| Crystal | Space group | System | Theory | Remark | Result |
|---|---|---|---|---|---|
| Mg2ScGe | P4/mmm, no. 123 | neutral magnesium antisite on the germanium site (Mg(Ge)), 32-site supercell, all Δμ = 0 relative to the elemental phases | HSE06 | doubtful: it includes the strain energy of another functional's geometry | energy of formation 1.7 eV |
| SrCaMgPSb | Cc, no. 9 | - | r2SCAN | - | a-axis lattice constant 4.425 Å; length of lattice vector b 16.86 Å; c 7.704 Å |
| Sc2Al3Ge2 (100) | C2/m, no. 12 | 14.4 Å thin film | HISS | - | work function φ 4.0 eV |
| Fe2CoPtNi2 (110) | P4mm, no. 99 | 3.6 Å thin film | r2SCAN | - | work function φ 4.8 eV |
| AlBN2 (11-20) | R3m, no. 160 | 4.3 Å thin film | GW (G0W0@r2SCAN) | - | calculated band gap Eg 3.4 eV |
| Hf12In3Ga | P4/mmm, no. 123 | neutral vacant hafnium site (Va(Hf)) (site 2 of 5), 32-site supercell, all Δμ = 0 relative to the elemental phases | PBEsol | - | energy of formation 1.7 eV |
| Ta3WCu4Al4 | Cm | neutral Cu-on-Al antisite (next to 2 Al, 4 Cu and 6 Ta), 36-atom cell | PBEsol | doubtful: the average over energy may be far from the value at the Fermi level itself, and can even change the other way | N(E) within ~0.4 eV of EF 0.547 states/eV per atom |
| BaIrGe | P213, no. 198 | cesium on the barium site (Cs(Ba)), substitution level 1/8 | PET-OMat-S (machine-learned potential) | - | ΔE_sub 2.0 eV |
| ZnV2O4 | I41/amd, no. 141 | - | PBEsol+DMFT | - | largest long-lived d-shell local moment in the paramagnetic state 1.877 Bohr magnetons; maximum instantaneous local moment of a d shell 2.128 Bohr magnetons |
| YMoW3Cu3O12 | R-3, no. 148 | - | r2SCAN | doubtful: differences from other cells or methods may come from unequal k-meshes, smearings or other settings | highest spin moment of any atom 1.565 Bohr magnetons |
| CrMnIrSi (110) | F-43m, no. 216 | 4.1 Å thin film | PBEsol+DMFT | - | calculated band gap Eg 0.0 eV |
| Sc2ZrCoCu2Al3 | Amm2, no. 38 | - | PET-OMat-S (machine-learned potential) | - | compression modulus 103 GPa |
| In3AlO6 (11-20) | P-6m2, no. 187 | 6.8 Å thin film | PBEsol | - | surface formation energy 1.0 J/m² |
| Ni5SiAs | P4/mmm, no. 123 | - | r2SCAN | - | a-axis lattice constant 3.585 Å; c 6.303 Å |
| Sn5Te7 | P-3m1 | In substituting for Sn (site 2 of 3), 1 in 15 | r2SCAN+rVV10 | - | ΔE_sub -0.4 eV |
| SrLa2Bi9 | P4/mmm | neutral Bi vacancy (site 3 of 4), 24-atom cell | HSE06 | - | N(E) within ~0.4 eV of EF 0.468 states/eV per atom |